Simulation summary

formula  symmetry  case  method  remark  result
Mo2NbSe2Te4  P3m1, No. 156  -4.5% isotropic strain within the (0001) plane  r²SCAN+rVV10  without LO-TO splitting  highest zone-center phonon frequency 321 cm-1
AlB2N2P  P3m1  -  DFT-LDA  -  volume 10.1 Å³/atom
Mg6SO3Se2  P1  +2% biaxial strain in the (100) plane  SevenNet-0 (machine-learned potential)  -  volume 18.5 Å³/atom
Sn8Cu2PdIn  I4/mmm, No. 139  -  r²SCAN  -  formation energy 0.03 eV/atom
PdV8  I4/mmm, No. 139  pressurized to 3 GPa  BLYP  -  density of states within about 0.2 eV of the Fermi level 1.037 states/eV per atom
Al2CoLaAg  P4/mmm, No. 123  -  GGA-PBEsol  -  bulk modulus 90 GPa
Bi4O7  P-1, No. 2  -1.5% isotropic strain within the (100) plane  GGA-PBEsol  doubtful  static dielectric constant 36.0
Ti2NbRuAl4  Pmmm  -  LAK  doubtful: it includes the strain energy of another functional's geometry  formation energy -0.50 eV/atom
Pd2AuLa  R3m, No. 160  -  GGA-PBEsol  without LO-TO splitting  highest zone-center phonon frequency 198 cm-1
zinc silicon nitride  R3m, No. 160  -  r²SCAN  -  calculated band gap 1.16 eV
TlCaSeI  R3m, No. 160  -  LDA (VWN)  -  hole mass (harmonic mean over directions) 0.439 m_e
Al2STeSe  Cc  -  evGW@r²SCAN  -  calculated band gap 4.06 eV
In8AuNi3  Pm-3m, No. 221  -  r²SCAN  -  density of states within about 0.4 eV of the Fermi level 0.419 states/eV per atom; shear modulus (Hill average) 30.28 GPa; Young's modulus (Hill average) 81.34 GPa; highest zone-centre vibration of the computed cell 191.2 cm⁻¹; Poisson's ratio (Hill average) 0.343; longitudinal speed of sound in a polycrystal 3.825 km/s
Sc3GeSe2  Immm, No. 71  -  GGA-PBEsol  without LO-TO splitting  highest zone-center phonon frequency 261 cm-1
CdSbO2F  P2_1/m, No. 11  +0.5% isotropic strain within the (100) plane  SevenNet-l3i5+D3(BJ) (machine-learned potential)  -  lowest optical phonon at the zone centre (negative if imaginary) -54.54 cm⁻¹
BeAg2SiO4  I-4  -  GGA-PBEsol  -  formation energy -1.76 eV/atom
AlNb2C  R-3m, No. 166  -  GGA-PBEsol  -  volume 14.6 Å³/atom
silicon mononitride  Pnnm, No. 58  -  HSE  -  volume 12.4 Å³/atom
Cd5S3Se2  I-4m2  -1% uniaxial strain along [001]  Stillinger-Weber (force field)  without LO-TO splitting  highest zone-center phonon frequency 381 cm-1
ordered AlP0.25As0.75  P3m1, No. 156  -  GGA-PBEsol  -  formation energy -0.46 eV/atom
AgGeSb  P6_3mc, No. 186  -  HSE  -  formation energy 0.24 eV/atom
PtSnSe4  Imma, No. 74  -  GGA-PBEsol  -  calculated smallest direct gap 0.270 eV
InTa3  P4/mmm, No. 123  -  PET-MAD-S 1.6 (machine-learned potential)  -  shear modulus (Hill average) 61.21 GPa; Young's modulus (Hill average) 160.8 GPa; elastic constant C11 188.1 GPa; elastic constant C12 112.5 GPa; elastic constant C13 119.6 GPa; elastic constant C33 214.0 GPa
CsAuTe3  C2/c  -  GGA-PBEsol  -  bulk modulus 18 GPa